## initially bare (110)-oriented InP after a surface uptake of 4.1 × 10¹⁴ HF/cm², 1.47 nm² surface cell
HSE06//r2SCAN+rVV10 results
remark: a rebuilt layer, which a real surface needn't reach; r2SCAN+rVV10 missed its lab check on level shifts
highest occupied state of the slab's upper half relative to the vacuum level: -6.27 eV
CBM of the slab's upper half vs. vacuum: -4.00 eV

## tetragonal (P42/nmc) Hf0.25Zr0.75O2 with Sr on 3.12% of the cation sites and compensating vacancies on 1.56% of the O sites, stress-free, one quasi-random Zr24Hf7SrO63 cell
r2SCAN+rVV10 results
remark: the tetragonal cell is distorted, and is tetragonal only on average
ρ: 6.989 g/cm³
effective polar optical phonon frequency: 234 cm-1

## oxygen interstitial close to the amorphous HfO2/amorphous InGaZn4O7 interface, 3.3 Å into the amorphous InGaZn4O7 from interface 1, bonded to 1 O + 2 Zn at charge 0, bonded to 1 Hf + 3 Zn at charge -2
TASK results
remark: one site in one model; the glass itself may hold the carrier; includes a wider rearrangement of the stack; the defect moves or rebonds away from this site; not converged with the cell's size; its depth differs with its charge; the same calculation in HSE06 missed its lab check
0/-2 trap level above the valence band edge of amorphous InGaZn4O7: 0.51 eV

## free pair of neutral technetium and barium atoms, pair energy minus the sum of the isolated-atom energies, lowest state found
scalar-relativistic ωB97M-V results
remark: not checked against measurements
interaction energy at a separation of 0.8 Å: 657.1 eV
interaction energy at a separation of 0.9 Å: 417.5 eV
interaction energy at a separation of 1 Å: 268.2 eV
interaction energy at a separation of 1.1 Å: 171.1 eV
interaction energy at a separation of 1.2 Å: 109.9 eV
interaction energy at a separation of 1.3 Å: 70.37 eV

## gas-phase abstraction from MoO2F2 by atomic hydrogen to form MoO2F and HF
ωB97X-D3(BJ) results
ΔrS(298 K, 1 bar): 53.4 J/(mol K)
ZPE contribution to the enthalpy of reaction: 15.6 kJ mol⁻¹

## gallium-doped zinc blende Al0.83Sc0.17N, 8.33 at.% on the cation sublattice, cell and ions relaxed to zero stress, single Al36Sc8Ga4N48 SQS cell
DFT-PBEsol results
remark: not checked against measurements
energy relative to the wurtzite phase: 63.8 meV per formula unit

## otherwise H-covered 4H-SiC(000-1), reaction SiCl3CH3(g) → SiCl2CH3* + Cl* (dissociative adsorption) at two neighbouring top atoms (bare C and bare C), 0.98 nm² surface cell
rev-vdW-DF2//r2SCAN+rVV10 results
remark: r2SCAN+rVV10 missed its lab check on barriers; a spin crossing wasn't calculated
Ea from the adsorbed state: 0.75 eV
energy of the transition state above the separated reactants: 0.32 eV
backward reaction barrier: 2.93 eV
overall kinetic barrier (largest cumulative energy climb between any state and a later one): 0.75 eV

## Ta monovacancy in a-Ta50C25N25, mean across local environments, one per site
DFT-r2SCAN results
remark: not checked against measurements; a learned potential made the glass; sites were chosen for an easy hop of the host's atom
barrier for a nearby tantalum atom to jump into the vacant site: 1.35 eV

## gaseous WOCl4(NCMe), name: (acetonitrile)tetrachlorooxotungsten
binary-encounter-Bethe (BEB) theory on Hartree-Fock orbitals with an ωB97M-V threshold results
remark: not checked against measurements; Hartree-Fock's electronic state may differ from DFT's
electron-impact ionisation rate coefficient for Maxwellian electrons at kT = 2 eV: 3.1e-16 m³/s
electron-impact ionisation rate coefficient for Maxwellian electrons at kT = 3 eV: 3.2e-15 m³/s
electron-impact ionisation rate coefficient for Maxwellian electrons at kT = 5 eV: 2.5e-14 m³/s
electron-impact ionisation rate coefficient for Maxwellian electrons at kT = 10 eV: 1.4e-13 m³/s

## gas-phase dissociation FeCpH(CO) → FeH(CO) + Cp
B2GP-PLYP-D3(BJ)//ωB97X-D3(BJ) results
remark: not checked against measurements; spin-contaminated
bond dissociation energy D_0: 3.11 eV

## amorphous Si3N4 surface with 4.3 NH2 nm⁻² and 4.3 NH nm⁻², reaction PH3 → PH2* + H* (with the H going to the surface's N, opening one of the surface's Si-N bonds), 1.16 nm² supercell, gas pressure 10 Pa
transition-state theory on ωB97M-V//r2SCAN+rVV10 results
remark: r2SCAN+rVV10 missed its lab check on sticking probabilities; an unconfirmed saddle; its edge-sharing tetrahedra may be unusually reactive; one patch of a glass that a learned potential made; the saddle may be that of another motion; the slab has a lower form; with estimated vibrations
Arrhenius Ea of the reaction from the adsorbed state at 250 °C: 1.10 eV
lg(k/s⁻¹) for the reaction starting from the adsorbed state, 250 °C: 0.3
log10 kr (reverse reaction, kr in s⁻¹) at 250 °C: 5.8
base-10 logarithm of the per-site forward rate in s⁻¹ at 250 °C, assuming no reverse reaction: -7.6

## freestanding (100) film of cubic-phase CeO2 (fluorite, space group Fm-3m) with a thickness of 6 cation layers, adsorbate density 3 H2O/29 Å² on each face
r2SCAN+rVV10 results
remark: not checked against measurements; some molecules are loosely bound and turn easily; sensitive to the arrangement of H; the k-mesh can miss a band edge
IE (higher-E_vac face): 7.03 eV
ionization energy of the surface with the lower vacuum level: 6.75 eV
higher-vacuum-level-side electron affinity: 4.81 eV
electron affinity relative to the lower of the film's two vacuum levels: 4.53 eV
calculated band gap (counting any surface states): 2.2 eV

## 4-atom Ta cluster on bare θ-TaN(0001), ending in Ta, minimum-energy configuration found, non-reacted with the surface
r2SCAN+rVV10 results
remark: this method missed its lab check; the program warned about an electronic state; the slab's magnetism may be an artefact
energy per atom to break the cluster up completely into isolated adatoms on the surface: 0.54 eV
E_(N−1) + E1 − EN (adsorbed clusters and isolated adatom): 0.84 eV
energy per metal atom referenced to the bulk phase of the metal: 0.72 eV
average energy per atom needed to remove all atoms of the cluster from the surface to vacuum as free atoms: 7.59 eV
energy to split into supported clusters of 2 and 2 atoms: 0.84 eV

## amorphous SiO2 with an areal fluorine density of 4.1 atoms/nm², etch step (*O)SiF3 + H2O(g) → *OH + SiF3(OH)(g) (H2O breaking the last Si-O back bond; once the site has reacted with 1 HF), initial d(Si-F) = 1.56, 1.57, 1.57 Å and d(Si-O) = 1.61 Å at the reacting Si, 1.61 Å bond broken, cell area 1.45 nm²
transition-state theory on HSE06-D3(BJ)//r2SCAN+rVV10 with a ωB97M-V cluster correction results
remark: r2SCAN+rVV10 missed its lab check on barriers; one patch of a glass that a learned potential made; one site of one small amorphous model; the surface is metastable, as it has a lower form
log10 reaction rate (s⁻¹ per free site, from gas, 1 Torr, 25 °C): -9.5
log10 reaction rate (s⁻¹ per free site, from gas, 1 Torr, 250 °C): -4.6
log10 reaction rate (s⁻¹ per free site, from gas, 1 Torr, 600 °C): -1.8
base-10 logarithm of the first-order rate constant in s⁻¹ for reaction of the adsorbed reactant at 25 °C: -3.4
base-10 logarithm of the first-order rate constant in s⁻¹ for reaction of the adsorbed reactant at 250 °C: 3.2

## gaseous RuO2Br, name: bromodioxoruthenium
B2GP-PLYP-D3(BJ)//ωB97X-D3(BJ) results
remark: not checked against measurements
IP_vert: 9.99 eV
EA_vert: 2.85 eV
electron affinity E(optimized neutral) − E(optimized anion): 3.15 eV
VDE of the anion: 3.15 eV

## gaseous GaMe(nBu), name: butyl(methyl)gallium
ωB97X-D3(BJ) results
Ga partial atomic charge (Hirshfeld): 0.27 e
charge on the methyl ligand from Hirshfeld population analysis: -0.17 e
Hirshfeld charge on the butyl ligand: -0.10 e
Ga Hirshfeld spin population: 0.72
methyl Hirshfeld spin population: 0.12
Hirshfeld spin population on the butyl ligand: 0.15